Simulation summary

Crystal	Space group	System	Functional	Remark	Result
pristine Si(001)(2×1)	-	band of the rock of SiH3 bonded to Si (mixed with the antisymmetric Si-C stretch of C bonded to four Si; rock of SiH2 bonded to C and Si; the higher in wavenumber of 2 such; one mode per cell) at the reacting site after the step Si2H6(g) → Si2H5* + H* (at the two atoms of one dimer (bare Si and bare C)), A_cell = 2.4 nm²	rev-vdW-DF2	not checked against measurements; the product may have lower forms; less sure, as it couples to atoms that were held	per-cell infrared absorption intensity for light polarized normal to the surface 0.0 km/mol
dissociation of Re(NH2)⁺ into Re⁺ and NH2 in the gas phase	-	-	ωB97M-V//ωB97X-D3(BJ)	not checked against measurements; unsure, as CCSD(T) disagrees	dissociation energy at 0 K 3.26 eV
reaction ZnFBr(g) → ZnF(g) + Br(g)	-	-	ωB97M-V//ωB97X-D3(BJ)	not checked against measurements	bond dissociation energy D_0 3.79 eV
α-Al2O3 (surface orientation (0001), no adsorbates)	-	ordered monolayer of the sulfonic acid C8H18O3S (R-SO3H → RSO3* + H*, R = octyl, H* on a surface anion), coverage 2.56 molecules nm⁻², 1 per surface cell	BEEF-vdW on rev-vdW-DF2 geometries	not checked against measurements	energy change per molecule on reaction of the gas with the uncoated surface (negative if energy is released) -3.20 eV
Pd substituting for Ti in amorphous TiN	-	arithmetic mean over sites	r2SCAN meta-GGA	a learned potential made the glass	Bader charge of Pd -0.01 e; atomic volume of Pd from Bader analysis 17.6 Å3; magnetic moment of the palladium atom, m(Pd) 0.0 μ_B; NN distance around Pd 2.08 Å
wurtzite AlN co-doped with 12.5% Mg and 12.5% Zr on the cation sublattice, with the dopants restricted to every other basal plane	-	Al36Mg6Zr6N48 periodic cell, no epitaxial constraint, relaxed lattice	r2SCAN meta-GGA	the same calculation in r2SCAN+rVV10 missed its lab check	high-frequency dielectric constant perpendicular to the c axis 4.78; ε∞,∥ 4.91
Na atom inserted into amorphous W4N	-	initially placed in the largest voids and relaxed, averaged over sites	RPBE on r²SCAN geometries	the same calculation in r2SCAN missed its lab check; a learned potential made the glass; the glass settled further at some sites; single hops understate the barrier to diffusion	lowest hopping barrier (single jump) 2.21 eV; transition-state solution energy for the easiest hop, relative to bulk sodium 5.05 eV
zincblende Ge0.5Si0.5	-	Ta at the Ge position, ordered structure, charge state -1, 2 unpaired electrons, free-carrier scattering neglected, defect concentration 1 × 10²⁰ cm⁻³	r²SCAN + T-matrix and Boltzmann transport	this method missed its lab check on dopants that give free carriers; leaves out scattering by the defect's spin or reorientation; the real, disordered material conducts heat much less well	mean defect-induced phonon scattering rate at 0.5 THz 0.055 ns⁻¹; mean defect-induced phonon scattering rate at 1 THz 1.1 ns⁻¹; mean defect-induced phonon scattering rate at 1.5 THz 9.0 ns⁻¹; mean defect-induced phonon scattering rate at 2 THz 160 ns⁻¹; mean defect-induced phonon scattering rate at 3 THz 130 ns⁻¹; mean defect-induced phonon scattering rate at 4 THz 77 ns⁻¹
8-formula-unit CaTiO3 perovskite supercell with 1 Zr substituted for Ti	-	stress-free, space group P1, pseudocubic axes a ≤ b ≤ c, single domain at 0 K and fixed strain	DFT-LDA	the same calculation in r2SCAN+rVV10 missed its lab check; the cell is polar, so this may be a frozen ferroelectric's response; r2SCAN+rVV10 overestimates undoped CaTiO3's permittivity	effective k value along a over ±1 MV/cm 147; electric-field-induced polarisation at 1 MV/cm along the stiffer of the ±a directions 12.39 μC/cm²; energy storage density at 1 MV/cm along the a axis, in the stiffer sense 5.15 J/cm³; polarization change ΔP along a under 1 MV/cm applied in the dielectrically softer sense 13.46 μC/cm²; energy-storage density W at E = 1 MV/cm (E ∥ a, softer sense) 5.12 J/cm³
HCl* → Cl* + H* on I-precovered Rh(111) (6.0 I/nm²)	-	lateral cell area: 1.01 nm²	harmonic transition-state theory on r²SCAN+rVV10//rev-vdW-DF2	the same calculation in rev-vdW-DF2 missed its lab check on clean surfaces' barriers; the slab's lower magnetic state isn't used	log10 k_fwd (s⁻¹) at 200 °C 11.5; log10 k_fwd (s⁻¹) at 300 °C 11.5; log10 k_fwd (s⁻¹) at 400 °C 11.6; log10 of the reverse rate constant in s⁻¹ at 300 °C, per site at unit coverages 5.9
amorphous In-Zn oxide (In:Zn = 1:2)	-	O atom (bonded to 1 In and 3 Zn; 3.40 Å from the defect) at interstitial H (charge +1; as a hydroxyl; nearest metals Zn at 2.4 Å, Zn at 2.6 Å, Zn at 2.6 Å, Zn at 2.6 Å and Zn at 2.7 Å)	LAK on r²SCAN geometries	such values missed their lab check; a learned potential made the glass; the structure isn't a minimum in HSE06	C_Q(¹⁷O) -3.24 MHz
InAs	-	Mg at the In position, N_defect = 1e20 cm^-3, charge state -1, free-carrier scattering omitted	HSE06 (partly with r²SCAN force constants) + T-matrix and Boltzmann transport	the same calculation in r2SCAN missed its lab check on dopants that give free carriers; the change in the bonds probably reaches beyond the atoms calculated	lattice thermal conductivity at 300 K with defect scattering from the mass difference only 21.8 W/(m·K)
isolated neutral Mg–Hg atom pair	-	lowest potential curve found, separated-atom asymptote set to zero	scalar-relativistic MP2	not checked against measurements	energy relative to the separated atoms at R = 0.6 Å 804.1 eV; energy relative to the separated atoms at R = 0.7 Å 479.7 eV; energy relative to the separated atoms at R = 0.8 Å 301.6 eV; energy relative to the separated atoms at R = 0.9 Å 195.5 eV; energy relative to the separated atoms at R = 1 Å 127.3 eV; energy relative to the separated atoms at R = 1.1 Å 83.55 eV
reaction RuCp2* + H* → Ru(Cp)* + CpH* on Ru(0001) precovered with 7.5 H per nm²	-	lateral cell area: 1.59 nm²	rev-vdW-DF2	this method missed its lab check on clean surfaces' barriers; the path may rise further; only an estimate, as no saddle converged	Ea relative to separately adsorbed reactants 2.04 eV
hawleyite (CdS)	-	interstitial C atom, best-case growth conditions for incorporation, μ_C = 0 eV with the elemental standard state as zero	r²SCAN with HSE06 band edges	a lower state may be missing; not checked against measurements	formation energy (charge +2, Fermi level at VBM) 2.94 eV; formation energy (charge +1, Fermi level at VBM) 3.60 eV; formation energy (charge 0, Fermi level at VBM) 5.09 eV; formation energy (charge -1, Fermi level at VBM) 7.56 eV; formation energy (EF = Eg/2) 4.66 eV
clean Ir(111) vs. amorphous SiO2 with 4.1 OH/nm²	-	initial uptake of RuO4 with no inhibitor, precursor pressure of 10 Pa	transition-state theory on rev-vdW-DF2//r²SCAN+rVV10 (no better than guessing on published processes)	this method missed its lab check on sticking probabilities; first steps on ideal surfaces, not a film's selectivity; one patch of a glass that a learned potential made; the limits are for a further step that takes 1 s or no time; the slab has a lower form; this approach missed its lab check on selectivity; uptake on Ir(111) may be too high	lower limit of log10 r_uptake(Ir(111)) − log10 r_uptake(SiO2) at 150 °C 12.2; lower limit of log10 r_uptake(Ir(111)) − log10 r_uptake(SiO2) at 250 °C 10.7; lower limit of log10 r_uptake(Ir(111)) − log10 r_uptake(SiO2) at 350 °C 9.6; upper limit of log10(R_Ir(111)/R_SiO2) for uptake at 150 °C 24.7; upper limit of log10(R_Ir(111)/R_SiO2) for uptake at 250 °C 23.1; upper limit of log10(R_Ir(111)/R_SiO2) for uptake at 350 °C 21.9
Si(110)/SiO2/HfO2 stack	-	O atom (bonded to 1 Si at 1.60 Å and 1 Hf at 1.95 Å with an angle of 172°; 1.6 Å into the amorphous HfO2 from the SiO2/HfO2 interface nearest the channel's lower face) in a stack	HSE06 ΔSCF	atoms' shifts narrowly missed their lab check; one small model of the interface; includes this model's interface dipole	ΔEB(O 1s) relative to the average inside the amorphous SiO2 on the upper channel face -1.29 eV
gas-phase reaction Ti(MeCp)(OiPr)3 → Ti(MeCp)(OiPr)2 + OiPr	-	-	a collision-limit estimate on PBE0-D3(BJ)	not checked against measurements	log10(k∞,max/s⁻¹) at 200 °C -18.1; log10(k∞,max/s⁻¹) at 300 °C -11.4; log10(k∞,max/s⁻¹) at 400 °C -6.7
gas-phase silylation MoH2Cp2 + Si2H6 → MoH(SiH3)Cp2 + SiH4	-	-	transition-state theory with Eckart tunneling on ωB97M-V//ωB97X-D3(BJ)	not checked against measurements; a lower saddle may exist	common logarithm of the limiting high-pressure reaction probability per collision at 100 °C -31.2; common logarithm of the limiting high-pressure reaction probability per collision at 200 °C -25.7; common logarithm of the limiting high-pressure reaction probability per collision at 300 °C -22.0; common logarithm of the limiting high-pressure reaction probability per collision at 400 °C -19.5
aqueous conversion of [Fe(NO3)(H2O)5]²⁺ (pentagonal bipyramidal, sextet, ligand bound by 2 O) to [Fe(NO3)(H2O)4]²⁺ (octahedral, sextet, ligand bound by 2 O)	-	balanced by liquid water; ligand, in any protonation state: nitrate	ωB97M-V/SMD//B3LYP-D4 with no outer waters	not checked against measurements	Gibbs energy change under standard-state conditions at 25 °C 17.9 kJ mol⁻¹
polar orthorhombic (Pca21) ZrO2 with La on 6.25% of the cation sites, Ti on 3.12% of the cation sites and compensating vacancies on 1.56% of the O sites	-	stress-free, one quasi-random Zr29La2TiO63 cell	DFT-LDA	not checked against measurements	ε∞ (mean) 5.52
Mo in place of one Ti atom 0.2 Å below the TiN(100) surface	-	-	r²SCAN+rVV10 on rescaled rev-vdW-DF2 geometries	the same calculation in rev-vdW-DF2 missed its lab check on pure metals; run without spin, though it may be magnetic	substitution energy of Mo for Ti relative to bulk Mo and bulk Ti 3.18 eV; segregation energy relative to the equivalent site 4.2 Å below the surface (negative if this site is favored) -0.21 eV
non-crystalline In–Ga–Zn oxide with [In]:[Ga]:[Zn] = 2:1:1	-	O atom (neighbours Zn at 1.98 Å (which has 5 O), In at 2.07 Å (6 O), In at 2.08 Å (4 O); 2.6 Å from the defect) at an O vacancy holding one H (charge 0; as H on metal; the missing O was bonded to 3 In and 1 Zn; nearest metals Ga at 1.7 Å, In at 1.8 Å, In at 2.3 Å, Zn at 2.9 Å and In at 3.6 Å)	r2SCAN meta-GGA	a learned potential made the glass; this form is never the stable one in HSE06	local s spin magnetization inside the PAW sphere 0.006 electrons; p-orbital spin population in the atom's PAW sphere 0.061 electrons
gaseous C2F3Cl	-	name: chlorotrifluoroethylene	binary-encounter-Bethe (BEB) theory on Hartree-Fock orbitals with an ωB97M-V threshold	not checked against measurements	total EI cross section (70 eV) 8.11 Å²; total EI cross section (100 eV) 8.48 Å²; total EI cross section (200 eV) 7.46 Å²; total EI cross section (500 eV) 4.77 Å²; total EI cross section (1000 eV) 3.00 Å²
an N dangling bond (backed by two Si) near the interface of Si3N4 on the polar faces of GaN	-	5.5 Å into the amorphous Si3N4 from interface 1, the Ga face, (0001), of GaN against Si3N4, total charge 0, reaction: N• + H2 → N-H + H	r²SCAN+rVV10 + transition-state theory with a kT/h prefactor	one path at one site in one model; the released atom ends up bonded, not free; not checked against measurements	log10(k_reverse [s⁻¹]) at 125 °C, incl. ZPE 0.1; log10(k_reverse [s⁻¹]) at 400 °C, incl. ZPE 5.6
gaseous AlHCl2	-	name: dichlorohydridoaluminium	ωB97X-D3(BJ)	-	harmonic wavenumber of normal mode 1 of 6 in order of increasing frequency 163 1/cm; harmonic wavenumber of normal mode 2 of 6 in order of increasing frequency 464 1/cm; harmonic wavenumber of normal mode 3 of 6 in order of increasing frequency 493 1/cm; harmonic wavenumber of normal mode 4 of 6 in order of increasing frequency 594 1/cm; harmonic wavenumber of normal mode 5 of 6 in order of increasing frequency 670 1/cm; harmonic wavenumber of normal mode 6 of 6 in order of increasing frequency 2040 1/cm
reaction O2* → 2 O* on Ir(111) precovered with 1.2 (MeCp) per nm²	-	lateral cell area: 1.61 nm²	optB88-vdW//rev-vdW-DF2	the same calculation in rev-vdW-DF2 missed its lab check on clean surfaces' barriers; any barrier to entering the layer is left out	apparent activation energy relative to the gas-phase reactant -1.70 eV
bare TiO2 anatase (001)	-	etch step CF4(g) → CF3 (on 1 O and 1 Ti) + F (on 1 Ti) (CF4 breaking its C-F bond), A = 1.28 nm² per surface cell	rev-vdW-DF2//r²SCAN+rVV10	not checked against measurements; a higher saddle may lie on the way; the saddle covers only a later part of the step	energy barrier from the adsorbed state 1.55 eV; transition-state energy relative to the separated reactants 1.41 eV; largest cumulative energy rise between any state and a later one on the reaction pathway 1.55 eV
clean Co(0001) surface	-	C atom (in C4H10Al; bonded to 2 H, C and Al; C-C 1.53 Å, C-Al 2.03 Å) of reacted AlEt3 (split into C4H10Al (on Co) and C2H5 (on Co)), adsorbate coverage of 1.19 per nm²	PBEsol ΔSCF on r²SCAN+rVV10 geometries	its lab check passed, but had no case like this; other products may be lower	C 1s binding energy (referenced to the Fermi level, calibrated to one measured line) 283.33 eV
bare (0001) surface of β-Si3N4	-	reaction HfCl4 → HfCl3* + Cl* (dissociative adsorption), lateral cell area of 1.50 nm²	ωB97M-V//r²SCAN+rVV10	not checked against measurements	reaction energy at the most stable site found, from separated reactants to product -6.46 eV
amorphous SiO2 with 4.1 OH/nm²	-	reaction O-H* + MoCl5 → O-MoCl4* + HCl at a full inhibitor layer of (3-aminopropyl)triethoxysilane (bound by APTES + H* → SiC7H18NO2* + C2H6O; 1.4 per nm²), less one molecule per cell,, slab cell with a surface area of 1.45 nm²	optB88-vdW//r²SCAN+rVV10	not checked against measurements; one patch of a glass that a learned potential made; the separated products may be too high; the slab has a lower form	reaction energy from the separated reactants to the separated products -0.54 eV
MoC	P-6m2, No. 187	Co diffusing interstitially	optB86b-vdW on r²SCAN geometries	not checked against measurements	migration barrier within the (001) plane 2.01 eV; upper-bound activation energy for migration in three dimensions 4.16 eV; dissolution energy of Co at the rate-limiting saddle point (reference: bulk cobalt) 7.09 eV